Simulation summary

rMS-RPBEl run on NbAu2Ag (space group P4/mmm), (110) surface, 6.1 Å film finished: density of electronic states g(E) within roughly 0.2 eV on either side of the Fermi level = 0.637 states/eV per atom
DFT-HSE06 run on Y2PdSe (space group R-3m) finished: calculated bandgap energy = 0.00 eV
HSE03 run on monoclinic Ga5Al3P5As3 (space group Pm, monoclinic), oxygen incorporated on the phosphorus sublattice (OP) (site 5 of 5), on 1 of 10 sublattice sites finished: calculated energy of the lowest unoccupied state relative to the highest occupied state = 0.200 eV, total magnetization of the cell = 1 μ_B, maximum site-projected spin moment = 0.324 μ_B
DFT-PBEsol run on orthorhombic CaAgGa3 (space group Fmm2, orthorhombic) finished: density of electronic states g(E) within roughly 0.4 eV on either side of the Fermi level = 0.338 states/eV per atom
PET-MAD-S 1.6 (machine-learned potential) run on orthorhombic Ba3Os2RuRh3P6 (space group F222, orthorhombic) finished: formation enthalpy = -1.04 eV per atom
r2SCAN+D3(BJ) run on triclinic Ga8Te3Se4S (space group P1, triclinic), bismuth incorporated on the tellurium sublattice (BiTe) (site 1 of 3), on 1 of 6 sublattice sites (remark: doubtful: it includes the strain energy of another functional's geometry) finished: substitution energy E_sub = 1.54 eV
DFT-r2SCAN run on orthorhombic MgCdZn2Te4 (space group Amm2, orthorhombic), mercury incorporated on the zinc sublattice (HgZn), on 1 of 8 sublattice sites finished: substitution energy E_sub = 0.72 eV
DFT (LDA) run on TiSe3 (space group P21/m) finished: density of electronic states g(E) within roughly 0.4 eV on either side of the Fermi level = 0.226 states/eV per atom
DFT-PBEsol run on tetragonal SrPb2SnO (space group P4/mmm, tetragonal) finished: formation enthalpy = -0.84 eV per atom
DFT-r2SCAN run on BaPd2Bi3 (space group R-3m), neutral Bi interstitial, 24-atom cell finished: max. displacement of host atoms = 0.583 Å
DFT-r2SCAN run on cubic Fe2Al3Si (space group Fd-3m, cubic), indium incorporated on the iron sublattice (InFe), on 1 of 8 sublattice sites finished: unit-cell parameter a = 10.86 Å, mean dopant–neighbour distance over the 12 closest atoms = 2.704 Å, relative change in volume per atom = 5.593 %
DFT-PBEsol run on rhombohedral ScGa3Al3N7 (space group R3m, rhombohedral) finished: calculated widest DOS gap near the Fermi level EF = 1.359 eV, calculated energy of the lowest unoccupied state relative to the highest occupied state = 1.359 eV
DFT-r2SCAN run on V8Au (space group I4/mmm), (100) surface, 13.3 Å film (remark: doubtful: a missing or small moment may come from starting with too little spin, or none) finished: surface formation energy = 3.01 J/m²
HLE17 run on orthorhombic MgZn2Se2Te (space group Imm2, orthorhombic) finished: calculated Eg (direct) = 1.993 eV
r2SCAN+D4 run on monoclinic Ag2Ga2STe3 (space group C2, monoclinic), phosphorus incorporated on the tellurium sublattice (PTe) (site 1 of 2), on 1 of 12 sublattice sites finished: total magnetization of the cell = 1 μ_B, maximum site-projected spin moment = 0.275 μ_B
PET-MAD-S 1.6 (machine-learned potential) run on CsKMg2Sb2 (space group P4mm) finished: V/N = 34.5 Å^3/atom
PBEsol+DMFT run on hexagonal Co3Ni (space group P-6m2, hexagonal) finished: largest paramagnetic-state d-shell local moment at long times = 0.751 μ_B, largest instantaneous d-shell moment m_inst = 1.607 μ_B, quasiparticle mass renormalization = 2.086
DFT-HSE06 run on (11-20)-oriented rhombohedral InGa3P3As surface (space group R3m, rhombohedral), 7.9 Å thick film finished: surface formation energy = 0.63 J/m²
r2SCAN+SOC run on rhombohedral Al8C3N4 (space group R-3m, rhombohedral) finished: density of electronic states g(E) within roughly 0.4 eV on either side of the Fermi level = 0.085 states/eV per atom
DFT-HSE06 run on orthorhombic BaAl2S2Se2 (space group Cccm, orthorhombic), arsenic incorporated on the selenium sublattice (AsSe), 25% As-doped finished: calculated widest DOS gap near the Fermi level EF = 2.237 eV, calculated energy of the lowest unoccupied state relative to the highest occupied state = 1.029 eV, total magnetization of the cell = 1 μ_B, maximum site-projected spin moment = 0.422 μ_B
PET-OMat-S (machine-learned potential) run on hexagonal WMo2Ru3 (space group P-6m2, hexagonal) finished: elastic stiffness constant C44 = 97.25 GPa, Poisson's ratio (Hill) = 0.350, longitudinal wave velocity of the polycrystalline aggregate = 5.445 km/s, vt (polycrystal) = 2.616 km/s, ΘD (elastic) = 356.2 K
PET-MAD-S 1.6 (machine-learned potential) run on tetragonal Mg5La2Y (space group I4/mmm, tetragonal) finished: V/N = 28.0 Å^3/atom
DFT (LDA) run on triclinic copper zinc silicon selenide (Cu2ZnSiSe4) (space group P1, triclinic) (remark: doubtful: it includes the strain energy of another functional's geometry) finished: formation enthalpy = -0.27 eV per atom
DFT-HSE06 run on Ge3SeTe2 (space group P3m1), (11-20) surface, 4.1 Å film (remark: doubtful: it includes the strain energy of another functional's geometry) finished: surface formation energy = 0.18 J/m²
DFT-PBEsol run on eulytine (bismuth orthosilicate), magnesium incorporated on the bismuth sublattice (MgBi), on 1 of 8 sublattice sites (remark: doubtful: the moment doesn't fit the electron count, so bands are partly filled on this k-mesh) finished: total magnetization of the cell = 0.881 μ_B, maximum site-projected spin moment = 0.041 μ_B
r2SCAN+D3(BJ) run on Ta2GaC MAX phase (space group P63/mmc, hexagonal) finished: density of electronic states g(E) within roughly 0.4 eV on either side of the Fermi level = 0.331 states/eV per atom
WC run on triclinic CuTaVO6 (space group P1, triclinic) (remark: not the ground state) finished: maximum site-projected spin moment = 0.549 μ_B
DFT-HSE06 run on (010)-oriented monoclinic MgCd3S2Te2 surface (space group Cm, monoclinic), 8.7 Å thick film finished: VBM depth below vacuum = 6.21 eV
DFT-HSE06 run on Ra2AuO3, (001) thin film, about 13 Å thick, orientation given in the ordered crystal's axes, with calcium in place of the outermost radium finished: calculated bandgap energy = 0.00 eV
DFT-PBEsol run on tetragonal Hf5Fe4Pd (space group P4/mmm, tetragonal) finished: lowest optical-branch frequency at the BZ center (negative for an imaginary mode) = 39.39 cm⁻¹
PET-OMat-S (machine-learned potential) run on monoclinic Ni6Ag2CoCu3Sn4 (space group Cm, monoclinic) finished: formation enthalpy = 0.00 eV per atom
OFR2 run on Y6NiSiGe (space group P-6) finished: density of electronic states g(E) within roughly 0.4 eV on either side of the Fermi level = 1.244 states/eV per atom, excess enthalpy over a mechanical mixture of P-62m Y6NiSi2 and P-62m Y6NiGe2 = -0.346 meV/atom